Computed values

compound & symmetry & case & functional & remark & ionization energy [eV] \\
\hline
Si2N2O & - & (110) film, about 9 Å thick, with P for the outermost N & PBE & - & 5.80 \\
(11-20)-oriented ordered Hg$_{0.5}$Zn$_{0.5}$Se$_{0.5}$Te$_{0.5}$ surface & P3m1 & 8.6 Å slab & PBEsol+D3(BJ) & - & 5.47 \\
(010)-oriented BaZn$_2$As$_2$ surface & Pnma & 8.4 Å slab & LDA & - & 3.96 \\
ordered Sn$_{0.5}$Ge$_{0.5}$Se & Pmc2$_1$ & two-dimensional crystal, number of layers: 2 & rev-vdW-DF2 & doubtful & 4.92 \\